r2SCAN predicts that an O atom (bonded to 3 Ga and 1 Zn; 2.39 Å from the defect) at an O vacancy (charge 0; the missing O was bonded to 3 Ga; nearest metals Ga at 1.5 Å, Ga at 1.6 Å, Ga at 2.8 Å, Ga at 3.1 Å and Ga at 3.7 Å) in non-crystalline Ga-Zn oxide of metal composition Ga:Zn = 5:1 (remark: such values missed their lab check; a learned potential made the glass) has a C_Q (e²qQ/h) of ¹⁷O of 4.79 MHz and an asymmetry η_Q of the quadrupole coupling tensor of 0.44.
HSE06 on r2SCAN geometries predicts that an O atom (bonded to 2 In and 2 Zn; 3.26 Å from the defect) at an O vacancy (charge 0; the missing O was bonded to 2 In and 2 Zn; nearest metals Zn at 2.1 Å, Zn at 2.2 Å, In at 2.3 Å, In at 2.6 Å and Zn at 3.3 Å) in amorphous In-Zn oxide (In:Zn = 1:2) (remark: such values missed their lab check; a learned potential made the glass) has a C_Q (e²qQ/h) of ¹⁷O of 1.05 MHz.
LAK on r2SCAN geometries gives an O atom (bonded to 1 In and 2 Ga; 2.67 Å from the defect) at an O vacancy holding one H (charge -1; as H on metal; the missing O was bonded to 3 Ga; nearest metals Ga at 1.6 Å, Ga at 1.7 Å, Ga at 2.1 Å, Ga at 3.4 Å and Ga at 3.5 Å) in a-In–Ga–Zn–O with cation ratio In:Ga:Zn = 1:4:1 (remark: such values missed their lab check; a learned potential made the glass; metals trap two of the electrons, and in HSE06 such forms are almost never as stable as charge +1) a C_Q (e²qQ/h) of ¹⁷O of 4.34 MHz.
LAK on r2SCAN geometries gives an O atom (bonded to 2 Ga and 1 Zn; 2.64 Å from the defect) at interstitial H (charge -1; as H on metal; nearest metals Ga at 1.6 Å, In at 2.1 Å, Zn at 2.9 Å, Zn at 3.4 Å and Zn at 3.4 Å) in a-In–Ga–Zn–O with cation ratio In:Ga:Zn = 1:2:1 (remark: such values missed their lab check; a learned potential made the glass; usually not the lowest form at this charge; includes a lasting rearrangement of the glass) a C_Q (e²qQ/h) of ¹⁷O of 4.36 MHz.
LAK on r2SCAN geometries predicts that an O atom (bonded to 1 Ga and 2 Zn; 2.68 Å from the defect) at interstitial H (charge -1; as a hydroxyl; nearest metals Zn at 2.2 Å, Zn at 2.5 Å, Ga at 2.5 Å, Ga at 2.7 Å and Ga at 2.7 Å) in non-crystalline Ga-Zn oxide of metal composition Ga:Zn = 2:1 (remark: such values missed their lab check; a learned potential made the glass; the structure isn't a minimum in HSE06; metals trap two of the electrons; includes a lasting rearrangement of the glass) has a C_Q (e²qQ/h) of ¹⁷O of 4.38 MHz.
HSE06 on r2SCAN geometries gives an O atom (bonded to 3 In; 3.19 Å from the defect) at interstitial H (charge -1; as H on metal; nearest metals In at 1.7 Å, In at 3.1 Å, In at 3.1 Å, In at 3.2 Å and In at 3.5 Å) in amorphous In₂O₃ (remark: such values missed their lab check; a learned potential made the glass; usually not the lowest form at this charge; includes a lasting rearrangement of the glass) a C_Q (e²qQ/h) of ¹⁷O of 4.37 MHz.
r2SCAN with semicore states predicts that an O atom (bonded to 3 In at 2.03 to 2.14 Å) in non-crystalline In-Ga oxide of metal composition In:Ga = 1:2 (quenched structure 7, no defects) (remark: such values missed their lab check; a learned potential made the glass) has a C_Q (e²qQ/h) of ¹⁷O of 4.59 MHz.
LAK on r2SCAN geometries gives an O atom (bonded to 4 Zn; 3.72 Å from the defect) (the lower in coupling of 2 such) at an O vacancy (charge +2; the missing O was bonded to 2 Ga and 1 Zn; nearest metals Ga at 2.1 Å, Zn at 2.6 Å, Zn at 3.0 Å, Ga at 3.3 Å and Zn at 3.4 Å) in non-crystalline Ga-Zn oxide of metal composition Ga:Zn = 1:5 (remark: such values missed their lab check; a learned potential made the glass; the sign means little, as η is near 1) a C_Q (e²qQ/h) of ¹⁷O of 1.86 MHz.
HSE06 on r2SCAN geometries predicts that an O atom (bonded to 3 In and 1 Zn; 2.75 Å from the defect) at an O vacancy with one H 3.8 Å away (charge -1; as H on metal; the missing O was bonded to 3 In and 1 Zn; the metals nearest to the vacant site are Zn at 1.8 Å, In at 1.8 Å, In at 2.2 Å, Zn at 2.9 Å and In at 3.2 Å) in non-crystalline In-Zn oxide of metal composition In:Zn = 2:1 (remark: such values missed their lab check; a learned potential made the glass; it may ionize in a larger cell; metals trap two of the electrons, and in HSE06 such forms are almost never as stable as charge +1) has a C_Q (e²qQ/h) of ¹⁷O of -1.92 MHz.
LAK on r2SCAN geometries predicts that an O atom (bonded to 4 In; 3.37 Å from the defect) at an O vacancy with one H 2.8 Å away (charge -1; as H on metal; the missing O was bonded to 3 In; the metals nearest to the vacant site are In at 1.5 Å, In at 1.9 Å, In at 2.3 Å, In at 2.8 Å and In at 3.4 Å) in non-crystalline In-Zn oxide of metal composition In:Zn = 5:1 (remark: such values missed their lab check; a learned potential made the glass; metals trap two of the electrons, and in HSE06 such forms are almost never as stable as charge +1) has a C_Q (e²qQ/h) of ¹⁷O of 0.89 MHz.
r2SCAN predicts that an O atom (bonded to 3 In and 1 Ga; 2.72 Å from the defect) at an O vacancy (charge 0; the missing O was bonded to 2 In and 2 Ga; nearest metals Ga at 1.6 Å, In at 2.0 Å, In at 2.2 Å, Ga at 2.2 Å and Zn at 3.5 Å) in a-In–Ga–Zn–O with cation ratio In:Ga:Zn = 2:3:1 (remark: such values missed their lab check; a learned potential made the glass) has a C_Q (e²qQ/h) of ¹⁷O of 0.51 MHz and an asymmetry η_Q of the quadrupole coupling tensor of 0.61.
LAK on r2SCAN geometries gives an O atom (bonded to 2 In and 1 Ga at 1.83 to 2.16 Å) in amorphous In-Ga-Zn oxide (In:Ga:Zn = 1:1:2) (defect-free, quenched sample 8) (remark: such values missed their lab check; a learned potential made the glass) a C_Q (e²qQ/h) of ¹⁷O of 4.41 MHz.
HSE06 on r2SCAN geometries predicts that an O atom (bonded to 3 Ga; 3.63 Å from the defect) at an O vacancy (charge 0; the missing O was bonded to 3 Ga; nearest metals Ga at 1.4 Å, Ga at 1.6 Å, Ga at 2.3 Å, Ga at 3.1 Å and Ga at 3.6 Å) in amorphous Ga2O3 (remark: such values missed their lab check; a learned potential made the glass) has a C_Q (e²qQ/h) of ¹⁷O of 4.89 MHz.
LAK on r2SCAN geometries gives an O atom (bonded to 1 In and 3 Zn; 3.55 Å from the defect) at an O vacancy with one H 2.2 Å away (charge -1; as H on metal; the missing O was bonded to 3 In and 1 Ga; the metals nearest to the vacant site are Ga at 1.6 Å, In at 2.2 Å, In at 2.5 Å, In at 2.5 Å and Ga at 3.4 Å) in amorphous In-Ga-Zn oxide (In:Ga:Zn = 2:1:2) (remark: such values missed their lab check; a learned potential made the glass; it may ionize in a larger cell; metals trap two of the electrons, and in HSE06 such forms are almost never as stable as charge +1; the sign means little, as η is near 1) a C_Q (e²qQ/h) of ¹⁷O of 2.32 MHz.
r2SCAN with semicore states predicts that an O atom (bonded to 2 In and 2 Ga at 1.88 to 2.33 Å) in non-crystalline In-Ga oxide of metal composition In:Ga = 1:5 (quenched structure 4, no defects) (remark: such values missed their lab check; a learned potential made the glass; the sign means little, as η is near 1) has a C_Q (e²qQ/h) of ¹⁷O of -2.33 MHz.
r2SCAN gives an O atom (bonded to 2 In and 1 Ga; 2.77 Å from the defect) at an O vacancy holding two H (charge 0; as two H on metals; the missing O was bonded to 2 In and 1 Ga; nearest metals In at 1.8 Å, Ga at 2.0 Å, In at 2.9 Å, Zn at 3.1 Å and In at 3.3 Å) in a-In–Ga–Zn–O with cation ratio In:Ga:Zn = 3:1:1 (remark: such values missed their lab check; a learned potential made the glass; includes a lasting rearrangement of the glass) a C_Q (e²qQ/h) of ¹⁷O of 6.01 MHz and an asymmetry η_Q of the quadrupole coupling tensor of 0.02.